Simulation summary

Formula; Space group; Case; Theory; Surface energy γ [J/m²]; measured
orthorhombic TlBaVO4 (100) surface; No. 62; terminated by Tl over 3 O (out of VO3), V (out of VO3) and Ba2O2; r²SCAN; 0.44; -
hexagonal Mg3Pt (10-10) surface; No. 194; terminated by a half-occupied layer of Mg over Mg2Pt; r²SCAN; 1.00; -
Rb2PtI6; Fm-3m; (110) surface, ending in 2 I over Rb2PtI2; r2SCAN+rVV10; 0.19; -
Cs4Re6(CN)4S9; P-1; (100) surface, ending in 2 N over 2 Cs; r2SCAN+rVV10; 0.18; -
tetragonal Rb2HgSnTe4 (110) surface; No. 121; terminated by a half-occupied layer of Rb over Te; r2SCAN+rVV10; 0.30; -
tetragonal LaAu2In2 (101) surface; No. 139; terminated by a half-occupied layer of La over In; r²SCAN; 1.00; -
monoclinic CsSi(P2O7)F (10-1) surface; No. 4; terminated by F over Si, O and CsO2; r²SCAN; 0.48; -
Cd2TeS; I-42d; (110) surface, ending in Cd over TeS; r2SCAN+rVV10; 0.45; -
trigonal PdAuIn2 (10-10) surface; No. 164; terminated by In over PdAu; r²SCAN; 0.75; -
antiperovskite La3AlC (111) surface; -; terminated by a half-occupied layer of C over La3Al; r²SCAN; 0.82; -
orthorhombic MgCl2·H2O (100) surface; No. 62; terminated by Cl over H; r2SCAN+rVV10; 0.36; -
monoclinic Ca2AuSi2 (20-1) surface; No. 12; terminated by Si over Ca; r²SCAN; 0.79; -
monoclinic Y2MoO6 (010) surface; No. 15; terminated by 2 O over 2 O, 2 O and Y; r²SCAN; 1.13; -
monoclinic Ca2Ir2Si (001) surface; No. 15; terminated by a half-occupied layer of Si over Ca; r²SCAN; 1.40; -
La3Ni4Al2; C2/m; (100) surface, ending in half a plane of La over Ni; r²SCAN; 1.05; -
orthorhombic Ca2IrO4 (110) surface; No. 65; terminated by a half-occupied layer of Ca over O; r²SCAN; 1.09; -
orthorhombic YMg4Cu (110) surface; No. 65; terminated by a half-occupied layer of Mg over Mg and Mg; r²SCAN; 0.87; -
monoclinic Ti2Mo2C3 (001) surface; No. 12; terminated by Mo over C; r²SCAN; 2.58; -
CsTl; Fddd; (001) surface, ending in Cs over Cs and 2 Tl; r²SCAN; 0.23; -
monoclinic KCeSiS4 (011) surface; No. 11; terminated by KS over S; r2SCAN+rVV10; 0.35; -
monoclinic C12H6Li2O4 (102) surface; No. 14; terminated by 2 H over O; r2SCAN+rVV10; 0.19; -
SrPt3Al2; P6/mmm; (0001) surface, ending in half a plane of SrAl2 over 3 Pt; r²SCAN; 1.70; -
diamond cubic Sn (110) surface; -; terminated by a half-occupied layer of Sn over Sn; r²SCAN; 0.88; Sn (I41/amd): mean surface energy 0.673 J/m² (at melting point, in vacuum, zero creep)
Ruddlesden–Popper La4Co3O10; P21/c; (10-1) surface, ending in O (out of LaO2) over La0.5O0.5 (out of LaO2), La0.5O1.5 (out of LaO2), Co, LaO (out of LaO2), O, Co, O, LaO2, Co, LaO2, LaO2, Co, LaO2 and O; r²SCAN; 1.42; -